Within transition-state theory on rev-vdW-DF2//r2SCAN+rVV10, the reaction O-H* + Ru(EtCp)2 → O-Ru(EtCp)* + EtCpH (Ru(EtCp)2 = bis(ethylcyclopentadienyl)ruthenium) at a full inhibitor layer of benzotriazole (bound by benzotriazole + OH* → C6H4N3* + H2O; 2.1 per nm²), less one molecule per cell, on amorphous SiO2 with 4.1×10¹⁴ OH/cm² (1.45 nm² cell, gas at 10 Pa) (remark: not checked against measurements; one patch of a glass that a learned potential made; the reference layer relaxed to a lower form; the slab has a lower form; with estimated vibrations) is found to have an Arrhenius activation energy for reaction from the adsorbed state (250 °C) of 1.51 eV, a common logarithm of the forward reaction rate coefficient (per second, from the adsorbed state) at 250 °C of -0.8, a log10(k_rev/s⁻¹) at 250 °C of 7.4, an Arrhenius-form activation energy for release of the gaseous product from the surface at 250 °C of 1.31 eV, a log10 of the desorption rate constant of the gaseous product in s⁻¹ at 250 °C of 2.5 and a log10 of the site-normalized forward reaction rate in s⁻¹ at 250 °C, treating the reaction as irreversible of -8.3.
Within transition-state theory on ωB97M-V//r2SCAN+rVV10, the reaction O-H* + MoO2Cl2 → O-MoO2Cl* + HCl at a full inhibitor layer of iodoethane (bound by EtI + H* → C2H5* + HI; 4.5 per nm²), less one molecule per cell, on amorphous Al2O3 with 7.2×10¹⁴ OH/cm² (1.11 nm² cell, gas at 10 Pa) (remark: not checked against measurements; one patch of a glass that a learned potential made; the slab has a lower form; with estimated vibrations) is found to have an Arrhenius activation energy for reaction from the adsorbed state (400 °C) of 0.82 eV, a common logarithm of the forward reaction rate coefficient (per second, from the adsorbed state) at 400 °C of 6.9, a log10(k_rev/s⁻¹) at 400 °C of 9.1 and a log10 of the reactive uptake coefficient at 400 °C of -1.8.
Within transition-state theory on rev-vdW-DF2//r2SCAN+rVV10, the reaction [C4H11O3P]* + Mo(CO)6 → [C4H11O3P]Mo(CO)5* + CO at a full inhibitor layer of butylphosphonic acid (bound by BuPO3H2 → PC4H10O3* + ½ H2; 5.4 per nm²) on bare W(110) (1.48 nm² cell, gas at 10 Pa) (remark: not checked against measurements; from a constrained structure, not a true saddle; with estimated vibrations) is found to have an Arrhenius activation energy for reaction from the adsorbed state (250 °C) of 5.51 eV, a common logarithm of the forward reaction rate coefficient (per second, from the adsorbed state) at 250 °C of -43.1 and a log10 of the reactive uptake coefficient at 250 °C of -56.5.
Within transition-state theory on rev-vdW-DF2//r2SCAN+rVV10, the reaction C3H7Cl2Si* + H2 → C3H8Cl2Si + H* at a full inhibitor layer of trichloro(propyl)silane (bound by Si(nPr)Cl3 + H* → SiC3H7Cl2* + HCl; 2.6 per nm²) on NH2/NH-terminated amorphous Si3N4 (4.3 NH2/nm², 4.3 NH/nm²) (1.16 nm² cell, gas at 10 Pa) (remark: r2SCAN+rVV10 missed its lab check on layers' densities and losses; a higher saddle may lie on the way; its edge-sharing tetrahedra may be unusually reactive; one patch of a glass that a learned potential made; the slab has a lower form) is found to have an Arrhenius activation energy for reaction from the adsorbed state (250 °C) of 1.97 eV, a common logarithm of the forward reaction rate coefficient (per second, from the adsorbed state) at 250 °C of -9.0, a log10(k_rev/s⁻¹) at 250 °C of -0.3 and a log10 of the reactive uptake coefficient at 250 °C of -22.0.
Within transition-state theory on r2SCAN+rVV10, the reaction HfCp2Cl2 → Hf(C5H5)2Cl* + Cl* (HfCp2Cl2 = dichlorobis(cyclopentadienyl)hafnium) at a full inhibitor layer of (dimethylamino)trimethylsilane (bound by SiMe3(NMe2) → SiC5H14N* + ½ H2; 1.9 per nm²), less one molecule per cell, on bare Ru(0001) (1.57 nm² cell, gas at 10 Pa) (remark: not checked against measurements; from a constrained structure, not a true saddle; with estimated vibrations) is found to have an Arrhenius activation energy for reaction from the adsorbed state (250 °C) of 0.59 eV, a lg(A/s⁻¹) for the forward reaction of the adsorbed reactant, T = 250 °C of 13.1, a common logarithm of the forward reaction rate coefficient (per second, from the adsorbed state) at 250 °C of 7.5, a log10(k_rev/s⁻¹) at 250 °C of 6.2 and a log10 of the site-normalized forward reaction rate in s⁻¹ at 250 °C, treating the reaction as irreversible of 4.1.
The reaction O-H* + HfI4 → O-HfI3* + HI on OH-terminated a-WO3 (4.1 OH/nm²) as a model for tungsten native oxide (1.46 nm² cell, gas at 10 Pa) was studied in transition-state theory on HSE06-D3(BJ)//r2SCAN+rVV10 (remark: r2SCAN+rVV10 missed its lab check on sticking probabilities; one patch of a glass that a learned potential made), where its Arrhenius activation energy for reaction from the adsorbed state (250 °C) equals 0.59 eV, its common logarithm of the forward reaction rate coefficient (per second, from the adsorbed state) at 250 °C equals 6.6, its log10(k_rev/s⁻¹) at 250 °C equals 5.0 and its log10 of the reactive uptake coefficient at 250 °C equals 0.0.
The reaction Ru(EtCp)2 → C14H17Ru* + H* (by C-H scission, on the surface's metal atoms; Ru(EtCp)2 = bis(ethylcyclopentadienyl)ruthenium) at a full inhibitor layer of thiophene (bound by thiophene → C4H3S* + ½ H2; 3.9 per nm²), less one molecule per cell, on clean TiN(100) (1.78 nm² cell, gas at 10 Pa) was studied in transition-state theory on rev-vdW-DF2//r2SCAN+rVV10 (remark: not checked against measurements; from a constrained structure, not a true saddle; with estimated vibrations), where its Arrhenius activation energy for reaction from the adsorbed state (250 °C) equals 1.07 eV, its common logarithm of the forward reaction rate coefficient (per second, from the adsorbed state) at 250 °C equals 3.2 and its log10 of the reactive uptake coefficient at 250 °C equals -8.3.
The reaction PH2(tBu) → C4H10P* + H* (by P-H scission, with the H going to the surface's O; PH2(tBu) = (tert-butyl)phosphine) on amorphous HfO2 with 6.7×10¹⁴ OH/cm² (1.19 nm² cell, gas at 10 Pa) was studied in transition-state theory on r2SCAN+rVV10 (remark: this method missed its lab check on sticking probabilities; one patch of a glass that a learned potential made; other bonds change too), where its Arrhenius activation energy for reaction from the adsorbed state (250 °C) equals 0.97 eV, its lg(A/s⁻¹) for the forward reaction of the adsorbed reactant, T = 250 °C equals 12.2, its common logarithm of the forward reaction rate coefficient (per second, from the adsorbed state) at 250 °C equals 2.9, its log10(k_rev/s⁻¹) at 250 °C equals 12.0 and its log10 of the site-normalized forward reaction rate in s⁻¹ at 250 °C, treating the reaction as irreversible equals -1.1.